Computed values

* RbNa7Co2O6 in C2/m, (001) surface, ending in half a plane of Rb over NaO: r²SCAN+U offset of occupied surface levels above the VB edge 0.14 eV, isotropic surface stress f (tensile positive) 0.4 N/m
* barium strontium arsenide (BaSr2As2) in P-3m1, trigonal, point defect As_{i}: r²SCAN+rVV10 with HSE06 band edges trap level Et − Ev (+/2+) 0.29 eV, trap depth Ec − Et (+/2+) 1.74 eV, trap level Et − Ev (0/+) 0.91 eV, trap depth Ec − Et (0/+) 1.11 eV, trap level Et − Ev (−/0) 0.96 eV, trap depth Ec − Et (−/0) 1.07 eV
* YPd2Ga3 in P6/mmm, (10-11) surface, ending in half a plane of Ga over Pd: r2SCAN isotropic surface stress f (tensile positive) 1.6 N/m
* barium neodymium cobalt sulfide (BaNd2CoS5) in I4/mcm, tetragonal, (102)-oriented surface, terminated by Nd over S, from the bulk band edges: r2SCAN (remark: 4f levels left out) ionization energy 4.90 eV
* monoclinic ZrO2 in P21/c, Al on Zr's site next to Cl on O's site: HSE06 trap level Et − Ev (−/0) 5.08 eV, trap depth Ec − Et (−/0) 0.13 eV
* LiBS2O8 in Pc, monoclinic, (010)-oriented surface, terminated by half a layer of O over O, O, O, S, B, Li, O, S, 2 O, O, O, 2 O, S, O, Li, B, S, O, O, O, 2 O and O, from the bulk band edges: r2SCAN conduction band minimum below the vacuum level 2.15 eV
* bismuth molybdenum oxide (Bi14MoO24) in P1, triclinic, (1-11)-oriented surface, terminated by BiO over Bi2O2, from the bulk band edges: HSE06 conduction band minimum below the vacuum level 2.03 eV
* C3H9AsN6O4 in P-1, triclinic, (1-11)-oriented surface, terminated by H over O, from the bulk band edges: HSE06 conduction band minimum below the vacuum level 1.57 eV
* Y3Al5O12 garnet, point defect Si_{Al}, site 24d at 0.38 0 0.25, in the growth that favours it most: r²SCAN with HSE06 band edges (remark: further charges may be stable) defect formation energy with EF halfway between the VBM and CBM -1.31 eV
* ordered Ga1.5Al0.5O3 in P-1, triclinic, point defect V_{O}, site 2i at 0.23 0.33 0.39: DD-RSH-CAM (remark: further charges may be stable) trap level Et − Ev (0/2+) 4.18 eV, trap depth Ec − Et (0/2+) 2.11 eV
* tetragonal scheelite BiVO4, point defect Sn_{Bi}, in the growth that favours it most: r²SCAN with HSE06 band edges formation energy at the VBM for charge state +1 -0.68 eV, formation energy at the VBM for charge state 0 1.69 eV, formation energy at the VBM for charge state -1 3.56 eV
* SbP5O14 in Pnma, Sn on Sb's site: DD-RSH-CAM trap level Et − Ev (0/+) 3.46 eV, trap depth Ec − Et (0/+) 4.84 eV, trap level Et − Ev (−/0) 3.86 eV, trap depth Ec − Et (−/0) 4.44 eV
* RbTmP4O12 in P21/c, Tm vacancy, in the growth that favours it most: r²SCAN with HSE06 band edges (remark: further charges may be stable) formation energy at the VBM for charge state -1 8.53 eV, formation energy at the VBM for charge state -2 9.60 eV, formation energy at the VBM for charge state -3 13.47 eV
* Sr2CuMnO3S in P4/nmm, tetragonal, Si at infinite dilution: r2SCAN (remark: it replaces Mn) E_sol at the solubility limit 1.03 eV, solute misfit volume -3.3 Å³ per solute atom
* CdS0.364Se0.636 in P6_3mc, hexagonal, random substitutional alloy: r²SCAN+rVV10 mixing enthalpy 3.6 meV per atom, solid-solution interaction parameter W 0.031 eV per shared site, mass density 5.34 g/cc, excess volume over the linear Vegard interpolation between end members -0.1 %
* alpha-TeO2 in P4_12_12, tetragonal, point defect N_{O}: r²SCAN with HSE06 band edges number of unpaired electrons in the +3 charge state 0.00, number of unpaired electrons in the +2 charge state 1, number of unpaired electrons in the +1 charge state 0.00, number of unpaired electrons in the -1 charge state 0.00
* barium neodymium platinum oxide (BaNd2PtO5) in P4/mbm, tetragonal, (100)-oriented surface, terminated by Nd over 2 O, from the bulk band edges: HSE06 (remark: 4f levels left out) conduction band minimum below the vacuum level 0.29 eV
* niobium palladium selenide (Nb2PdSe6) in C2/m, monoclinic: r²SCAN+rVV10 exfoliation energy normalised by in-plane area 23.0 meV Å⁻², exfoliation energy per atom 82 meV per atom, monolayer DOS at EF 0.17 per eV per atom, energy overlap between the valence and conduction bands of a single layer 0.38 eV, Φ_monolayer 5.35 eV
* ZnSiN2 in I-42d, tetragonal, (110)-oriented surface, terminated by N over ZnSi: r2SCAN offset of occupied surface levels above the VB edge 0.44 eV, depth of empty surface states below the conduction band minimum 0.46 eV, isotropic surface stress f (tensile positive) -0.2 N/m
* MnGeO3 in C2/c, (010) surface, ending in 2 O over Mn, from the bulk band edges: r²SCAN+U ionization energy 5.69 eV
* rock-salt MgSe in Fm-3m, cubic, point defect N_{Se}, in the growth that favours it most: r²SCAN with HSE06 band edges (remark: further charges may be stable) formation energy at the VBM for charge state +1 2.48 eV, formation energy at the VBM for charge state 0 2.38 eV, formation energy at the VBM for charge state -1 2.89 eV
* c-Zr3N4 in I-43d, interstitial N: HSE06 trap level Et − Ev (−/+) 0.67 eV, trap depth Ec − Et (−/+) 0.90 eV
* ZnBeSi2N4 in I-4, tetragonal, point defect V_{N}: r²SCAN with HSE06 band edges (remark: further charges may be stable) number of unpaired electrons in the +3 charge state 0.00, number of unpaired electrons in the +1 charge state 0.00, number of unpaired electrons in the 0 charge state 1, number of unpaired electrons in the -1 charge state 0.00
* Ta2PdS6 in C2/m, P on S's site, site 4i at 0.01 0 0.24: r²SCAN+rVV10 with HSE06 band edges trap level Et − Ev (−/0) 0.04 eV, trap depth Ec − Et (−/0) 0.26 eV